Computed values

Formula & System & Theory & Remark & Result \\
\hline
Tl-substituted Si3Ge (P-4m2, 3.12% of Ge atoms replaced, dopant density 3.8×10²⁰ cm⁻³) & ordered alloy, periodic dopants in charge state q = 0, undoped lattice parameters from r2SCAN, w/o SOC & HSE06 on r²SCAN geometries & this method missed its lab check & optical mass for E ∥ c in the rigid-band model of the undoped crystal at matched hole density 0.329 m0; Drude optical mass transverse to c for the rigid valence bands of the undoped host with the same number of holes 0.333 m0 \\
O2 adsorbed on zb-ZnS(110) with one H2S per top-layer Zn, 1/3 dissociated into SH and H & associative (non-dissociative) adsorption at 0.82 nm⁻² & HSE06-D3//r²SCAN+rVV10 & not checked against measurements; at best metastable, as a reacted form is lower in r2SCAN+rVV10 & binding energy to the surface (negative if bound) -0.10 eV \\
cubic GaAs & defect pair of the arsenic vacancy and beryllium substituting for gallium, charge +1, spin 1/2, about Cs symmetry, nucleus: As with 4 Ga at 2.45 to 2.47 Å, 2.46 Å from the atom with the most spin, mean of 2 alike & HSE06 & this charge is never the stable one; the isotropic part lacks core polarization; in a test radical the isotropic part was over 25% off the all-electron value & isotropic hyperfine coupling to arsenic-75 31.5 MHz; ⁷⁵As dipolar hyperfine coupling A_dip (A∥ = A_iso + 2A_dip) 12.6 MHz \\
Si-O bond breaking by HF(aq) in SiO2 modeled as a Si(OH)3-OSi(OH)3 cluster & no further explicit waters, etchant at 1 mol/L, associative path & ωB97M-V/SMD//B3LYP-D4 & this method missed its lab check & gas-phase electronic component of the free-energy barrier at 25 °C 64.3 kJ/mol; continuum solvation component of the Gibbs free energy barrier at 25 °C -16.9 kJ/mol; ZPE correction to the activation free energy at 25 °C 12.4 kJ/mol; finite-temperature enthalpy correction to the Gibbs free energy barrier (without ZPVE) at 25 °C -5.2 kJ/mol; −TΔS contribution to ΔG‡ at 25 °C 39.0 kJ/mol \\